Crystal & Space group & System & Method & Remark & Result \\
\hline
LiTiO$_2$ & #141 & - & RPBE & - & density of states within about 0.4 eV of the Fermi level 0.321 states/eV per atom \\
CoPtSi$_2$ & #31 & (100) facet, t$_{film}$ = 10.3 Å & PBE & doubtful: it includes the strain energy of another functional's geometry & surface energy 1.9 J/m2 \\